DFT results

Crystal & Space group & Case & Theory & Result \\
\hline
Ca$_{12}$Se$_3$F$_{20}$ & #12 & - & HSE06 & calculated band-gap energy 1.28 eV \\
Y5Si2Sb2 & Cmce & - & r2SCAN & atomic volume 26.1 Å³ per atom \\
MnFe2Pt & P4/mmm & - & r2SCAN & ρ$_{calc}$ 10.91 g/cm3; decomposition energy ΔE$_d$ (compound minus competing phases) 165 meV/atom; atomization energy per atom 4.77 eV per atom; total density of states (TDOS) at E$_F$ 0.59 per eV per atom \\
Rb$_4$La$_2$BiSbF$_{16}$ & #1 & - & DD-r2SCANH with spin-orbit coupling & calculated band-gap energy 7.47 eV \\
alpha-GeTe & #160 & - & HSEsol & total magnetic moment per atom 0.00 μB per atom \\
WRe & #131 & - & r2SCAN & atomic volume 15.4 Å³ per atom \\
V$_5$SiC$_2$ & #140 & - & r2SCAN & phonon-limited resistivity at 300 K along the most conductive direction (r2SCAN, with any spin-orbit correction) 20.56 micro-ohm cm \\
BaPt$_5$ & #191 & (21-31)-oriented surface & r2SCAN & E$_{vac}$ − E$_F$ 4.26 eV \\